Calculated properties

r2SCAN meta-GGA predicts that K5AgO2Te (P4/mmm) has a Debye temperature from elastic constants of 215.7 K.